reaction CCl2BrI(g) + e⁻ → CCl2Br⁺(g) + I(g) + 2e⁻ by B2GP-PLYP-D3(BJ)//ωB97X-D3(BJ) (remark: this method's mean absolute error is over its lab check's limit) => thermodynamic threshold energy at 0 K 9.54 eV
overall reaction Mo(CO)6(g) + 2 SiH3N(CH3)2(g) = MoSi2(s) + 2 HN(CH3)2(g) + 6 CO(g) + 2 H2(g) by CCSD(T) with measured sublimation enthalpies and rev-vdW-DF2's formation energy of the solid => heat of reaction at 298 K (ΔH) 1.29 eV
monoclinic HfO2 in P21/c, interstitial C, charge +1, spin 1/2, about C1 symmetry, nucleus: Hf with 7 O at 2.05 to 2.34 Å and 1 C at 2.32 Å, 2.32 Å from the atom with the most spin by DD-PBE0 on HSE06 geometries (remark: the isotropic part lacks core polarization) => Hf-177 isotropic HFCC -17.7 MHz, axial hyperfine constant b of hafnium-177 with A∥ = a + 2b -0.71 MHz
clean C54-TiSi2(001), surface Si atom (bonded to 3 Si and 4 Ti, and to C of the adsorbate; 0.2 Å above the adsorbate-free surface's top heavy atom) beside intact adsorbed acetylacetone (enol), coverage 0.64 per nm² by r²SCAN on r²SCAN+rVV10 geometries (remark: the thin slab distorts; the surface is metastable, as it has a lower form) => Bader atomic charge q(Si) in the electronic ground state 0.17 e, q_Bader(Si) with the core hole (hole charge included) -0.54 e
gas-phase dissociative ionization e⁻ + VMe3 → VMe2⁺ (rearranged) + CH3 + 2 e⁻ by PBE0-D3(BJ)//ωB97X-D3(BJ) (remark: not checked against measurements) => thermodynamic threshold energy at 0 K 8.67 eV
amorphous phase of Si4O5N2, reaction Si-O + H2O → Si-OH + H-O of one molecule with one Si-O bond, at the bond with the lowest transition state found by rev-vdW-DF2 on r²SCAN+rVV10 geometries (remark: barely checked against measurements; a learned potential made the glass; probably about 0.2 eV too low, to judge by coupled cluster on molecules) => energy barrier relative to the most stable pre-reaction complex at the bond 0.22 eV
InGaZnO4 (amorphous), O atom (bonded to 1 In, 1 Ga and 2 Zn; 3.66 Å from the defect) at interstitial H (charge -1; as a hydroxyl; nearest metals Ga at 2.7 Å, In at 2.8 Å, In at 2.8 Å, Zn at 2.9 Å and In at 2.9 Å) by r2SCAN (remark: not checked against measurements; a learned potential made the glass; it may ionize in a larger cell; metals trap two of the electrons, and in HSE06 such forms are almost never as stable as charge +1; without the cell's charged background, about 0.2 eV higher per unit of positive charge; with the core hole its sign may differ) => initial-state contribution to the O 1s binding energy shift from the average over O atoms in the defect-free film -0.12 eV, initial-state contribution to the O 1s binding energy shift, referenced to the same atom with no defect present -0.24 eV
ZrCo3B2 in P6/mmm, r2SCAN structure by PBEsol + Boltzmann transport with a constant mean free path (remark: not checked against measurements; the lattice has imaginary phonons at 295 K in one or more functionals) => three-axis-averaged transverse orbital Δρ/ρ(0) at Bℓ = 100 T nm (ℓ the mean free path) 1.6 %, three-axis-averaged transverse orbital Δρ/ρ(0) at Bℓ = 1000 T nm (ℓ the mean free path) 39 %, orbital contribution to the longitudinal magnetoresistance at Bλ = 100 T nm, averaged over x, y and z 0.91 %, orbital contribution to the longitudinal magnetoresistance at Bλ = 1000 T nm, averaged over x, y and z 17 %
bare Ru(0001), reaction Ru(EtCp)2 → C14H17Ru* + H* (by C-H scission; Ru(EtCp)2 = bis(ethylcyclopentadienyl)ruthenium) at a full inhibitor layer of 1,2,4-triazole (bound by triazole → C2H3N3*; 3.8 per nm²), 1.57 nm² cell by r²SCAN+rVV10 (remark: an unconfirmed saddle; the inhibitors move aside, over an unknown barrier) => TS bond length of the reacting C–H pair 1.59 Å, TS bond length of the reacting H–Ru pair 1.72 Å, TS bond length of the reacting C–Ru pair 2.30 Å
a-SiO2 slab with 4.1 surface OH per nm², MoCl5 adsorbed on a full inhibitor layer of pinacolborane (bound by HBpin + H* → BC6H12O2* + H2; 2.8 per nm²), 1.45 nm² cell by rev-vdW-DF2//r²SCAN+rVV10 (remark: not checked against measurements; one patch of a glass that a learned potential made; the reference layer relaxed to a lower form; the slab has a lower form) => molecular adsorption energy, E(surface + molecule) − E(surface) − E(molecule) -0.59 eV
ionizing collision of an electron with a free TaF4Cl molecule producing TaF4 + Cl⁺ + 2e by ωB97M-V//ωB97X-D3(BJ) (remark: not checked against measurements) => thermodynamic threshold energy at 0 K 17.23 eV
3-atom Rh nucleus on an Al(111) substrate, lowest form found, including any reaction with the surface by r²SCAN+rVV10 (remark: this method missed its lab check; may include a change of the surface itself; it reacts with the surface, and a lower structure may well be missing) => cluster binding energy per atom vs. separated adatoms on the surface (positive = bound) 0.94 eV, energy per atom relative to the bulk metal -0.68 eV, energy released per atom on forming the adsorbed cluster from free gas-phase atoms (positive if exothermic) 6.47 eV
shorted FeCAP made of (001)-oriented Pca21 ZrO2 and (111)-oriented, zirconium-terminated ZrN electrodes, 8 cation planes thick, rock-salt ZrN strained to fit the film, abrupt single-domain model, polarization counted from cubic fluorite by LDA on r²SCAN+rVV10 geometries (remark: the same calculation in HSE06 missed its lab check; the electrode is strained by up to 6.2%; a band edge is near the Fermi level in r2SCAN+rVV10, so carriers may spill into the film) => Schottky barrier for electrons ΦBn (P away from the contact) 0.53 eV, EC − EF at the interface that the polarisation points towards 0.29 eV, φBp at the interface where P points from the electrode into the film 3.28 eV, hole Schottky barrier height with polarization pointing toward the interface 3.52 eV
aqueous conversion of [Ru(HO2)2(H2O)4]²⁺ (octahedral, singlet, ligand bound by 2 O, protonated at O ×2) to [Ru(HO2)2(H2O)4]²⁺ (octahedral, triplet, ligand bound by 2 O, protonated at O ×2), ligand, in any protonation state: peroxide by ωB97M-V/SMD//B3LYP-D4 with no outer waters (remark: not checked against measurements) => standard-state Gibbs free energy change (25 °C) 16.7 kJ/mol
third transition state in the aqueous cleavage of the Si-O bond of Si(NHSiH3)(OSiH3)(OH)-OSiH3 (a cluster model of silicon oxynitride) by HF2⁻, 3 further explicit waters, etchant at 1 mol/L, associative path; at this point: Si-O breaks by ωB97M-V/SMD//B3LYP-D4 => WBI of the Si–O bond to the leaving group 0.20, IAO charge on the central Si atom 1.89 e, partial charge on the leaving oxygen from intrinsic atomic orbital analysis -0.87 e
non-crystalline In–Ga–Zn oxide with [In]:[Ga]:[Zn] = 1:3:6, Zn atom (bonded to 4 O; 3.99 Å from the defect) at interstitial H (charge -1; as a hydroxyl; nearest metals Ga at 2.4 Å, Zn at 2.5 Å, Zn at 2.6 Å, Zn at 2.7 Å and Ga at 2.9 Å) by LAK on r²SCAN geometries (remark: such values missed their lab check; a learned potential made the glass; metals trap two of the electrons, and in HSE06 such forms are almost never as stable as charge +1; includes a lasting rearrangement of the glass) => ⁶⁷Zn quadrupolar coupling constant C_Q -12.6 MHz
bare Si(100), with buckled dimers (p(2×2)), reaction SiCl4 → SiCl3* + Cl* (dissociative adsorption), 1.18 nm² cell by HSE06-D3(BJ)//r²SCAN+rVV10 (remark: not checked against measurements) => E_ads before reaction (negative = bound) -0.62 eV, energy change on forming the product from the separated reactants -2.47 eV, reaction energy (from the separated reactants to the product, at the best site found) -2.82 eV
RuAl in Pm-3m, free-standing 1.52 nm diameter [110] nanowire, 58 atoms per repeat, as Al29Ru29, 300 K, current along the wire by RPBE on rescaled r²SCAN geometries (remark: not checked against measurements; functionals differ widely on its moments; the k-mesh may miscount a channel) => ballistic conductance for a Fermi level shift of -0.2 eV 13.4 G₀, ballistic conductance for a Fermi level shift of -0.1 eV 13.4 G₀, ballistic conductance for a Fermi level shift of +0.1 eV 11.8 G₀, ballistic conductance for a Fermi level shift of +0.2 eV 11.8 G₀
the reaction SiOH* → OH* + Si* on Mo(321) by RPBE//rev-vdW-DF2 => barrier height from the adsorbed reactant to the transition state 0.20 eV
bare TiN(100) compared with a-Si3N4 terminated by 4.3 NH2 and 4.3 NH groups per nm², initial uptake of RuO4 after the inhibitor bis(dimethylamino)dimethylsilane (100 Pa; a layer with a one-molecule gap in each cell wherever it stays), precursor at 10 Pa by transition-state theory on rev-vdW-DF2//r²SCAN+rVV10 (no better than guessing on published processes) (remark: this method missed its lab check on sticking probabilities; first steps on ideal surfaces, not a film's selectivity; one patch of a glass that a learned potential made; the limits are for a further step that takes 1 s or no time; the slab has a lower form; this approach missed its lab check on selectivity; uptake on TiN(100) is rough) => lower limit of log10 of the uptake rate on TiN(100) over that on Si3N4 at 350 °C 7.8, upper end of the estimated range of log10 of the TiN(100)-to-Si3N4 uptake rate ratio at 350 °C 10.1
bixbyite In2O3 in Ia-3, Zr on In's site, C2-symmetric In site, charge +1 by PBEsol => shortest Zr–O distance around Zr (×2) 2.07 Å, harmonic zirconium–oxygen stretch constant for the 2 closest oxygen atoms 6.7 eV/Å², distance from Zr to each of its 3rd to 4th closest O neighbors 2.09 Å, Zr–O bond-stretching force constant k (3rd–4th closest O atoms) 6.2 eV/Å², Zr–O distance (5th to 6th nearest O atoms) 2.19 Å, k_stretch(Zr–O) for the 5th–6th nearest O 3.3 eV/Å²
loss of H⁺ from [CoF4(H2O)2]⁻ to give [CoF4(OH)(H2O)]²⁻ in aqueous solution by PBE0-D3(BJ)/SMD//B3LYP-D4 with no outer waters and a literature proton hydration energy (remark: the same calculation in ωB97M-V/SMD missed its lab check; the method's mean absolute error on like measurements is 4.1 log units) => dissociation constant (pKa, 25 °C) 13.1
scission of SiH2I2* into SiHI2* and H* on Si-terminated MnP-type RhSi(011) (cell axes ordered b < a < c) by RPBE//rev-vdW-DF2 (remark: it probably has a faster way to split; the saddle is mainly another motion than the bond's breaking; the reactant is unbound in this method, so this means little; the top lies below the separated reactants or products) => barrier height from the adsorbed reactant to the transition state -0.05 eV
two-atom system of uncharged Li and Hg in free space, lowest electronic state found, relative to the separate atoms by scalar-relativistic LDA (remark: not checked against measurements) => interaction energy at a separation of 1.5 Å 5.526 eV, interaction energy at a separation of 1.6 Å 3.829 eV, interaction energy at a separation of 1.8 Å 1.768 eV, interaction energy at a separation of 2 Å 0.629 eV, interaction energy at a separation of 2.2 Å 0.057 eV, interaction energy at a separation of 2.4 Å -0.209 eV
unimolecular decomposition of the isolated, weakly bound NF2Br⁻ complex to NF2⁻ and atomic Br by ωB97M-V//ωB97X-D3(BJ) (remark: not checked against measurements) => energy of dissociation at 0 K 2.31 eV
H interstitial in amorphous In-Ga-O (In:Ga = 1:2), 180-atom sample no. 4, Fermi level at the conduction band minimum, against ½H2 by HSE06 (remark: a learned potential made the glass; not checked against measurements; includes a lasting rearrangement of the glass) => formation energy of a hydroxyl with two nearby trapped electrons at the most stable site in charge state -1 -0.01 eV
gas-phase abstraction Ir(EtCp)(cod) + OH → Ir(cyclo[CH2CH2CHCHCH2CHCHCH])(EtCp) + H2O, cod: 1,5-cyclooctadiene by PW6B95-D3(BJ)//ωB97X-D3(BJ) (remark: the same calculation in ωB97M-V missed its lab check on activation energies) => Δ‡H at 298 K (doublet PES, referenced to separated reactants) -26.7 kJ/mol
non-crystalline In–Ga–Zn oxide with [In]:[Ga]:[Zn] = 3:1:1, O atom (bonded to 3 In and 1 Zn; 3.76 Å from the defect) at interstitial H (charge +1; as a hydroxyl; nearest metals Zn at 2.5 Å, In at 2.7 Å, Zn at 2.7 Å, In at 2.8 Å and Zn at 2.8 Å) by r2SCAN (remark: such values missed their lab check; a learned potential made the glass; the sign means little, as η is near 1) => ¹⁷O C_Q -2.55 MHz, ηQ 0.96
HF/H3O⁺ pathway for Si–N cleavage of the SiO_xN_y model cluster Si(OSiH3)2(OH)-NHSiH3 in water, 3 further explicit waters, etchant at 1 mol/L, its parts already together, associative path by PBE0-D3(BJ)/SMD//B3LYP-D4 (remark: this method missed its lab check) => G(reactant complex) − G(separated reactants) at 25 °C 15.2 kJ/mol, activation free energy ΔG‡ from the isolated reactants to TS1 at 25 °C (H transfer with formation of the Si-F bond) 35.0 kJ/mol, Gibbs free energy change for forming the intermediate adduct from the separated reactants at 25 °C -8.7 kJ/mol, ΔG_TS2 relative to the free reactants (Si-N breaking, T = 25 °C) 11.4 kJ/mol, G(product complex) − G(separated reactants) at 25 °C -54.6 kJ/mol
otherwise H-covered (000-1) surface of 4H-SiC, reaction SiHCl3(g) → SiHCl2* + Cl* (dissociative adsorption) at two neighbouring top atoms (bare C and bare C), 0.98 nm² cell by r²SCAN+rVV10 => ΔE_ZPE of adsorption, prior to reaction 0.01 eV, change in zero-point energy from the separated reactants to the product 0.05 eV
Si-Si oxidation in the Si(OH)3-SiH3 silicon cluster model by H2O2(aq), 4 further explicit waters, etchant at 1 mol/L, an alternative to the lowest path found, multistep oxidation by r²SCAN-D4/SMD//B3LYP-D4 (remark: this method missed its lab check) => overall free-energy barrier ΔG‡ (25 °C, largest climb from the reactants or any earlier minimum) 53.8 kJ/mol
gaseous GaH2, name: gallium dihydride by r²SCAN-D4//ωB97X-D3(BJ) (remark: not checked against measurements) => VIE 8.16 eV, IE_ad 7.16 eV, EA (vertical) 0.67 eV, EA_ad 1.10 eV, first VDE of the corresponding monoanion 1.45 eV